Q: What does SOGGA give for Ba2Zn4Bi3P (C222, No. 21)?
A: The calculated band gap is 0.00 eV.

Q: What does M11 give for LiNbOsSi (F-43m, No. 216)?
A: The calculated band gap is 5.12 eV.

Q: What does HISS give for CuAl2-type In2Cu (I4/mcm) (+4.5% shear strain between [001] and [100])?
A: The calculated band gap is 0.00 eV.

Q: What does DFT-PBEsol give for CdGaSbTe (R3m, No. 160) (+1.5% isotropic strain within the (0001) plane)?
A: The calculated band gap is 0.00 eV.

Q: What does DFT-HSE06 give for Ta4CoSi (I422, No. 97) (uniaxial strain ε = -1.6% along [110])?
A: The calculated band gap is 0.00 eV.

Task: estimate the rVV10 result for Y3ScS6 (Cm, No. 8).
Answer: calculated band gap 1.80 eV

Q: What does DFT-PBEsol give for Rb2LiBi (Cmcm, No. 63) (-1% isotropic strain within the (001) plane)?
A: The calculated band gap is 0.41 eV.

Task: estimate the optB88-vdW result for Ge2CN4 (Aea2, No. 41) (lattice fixed to that of Si2CN4).
Answer: calculated band gap 3.44 eV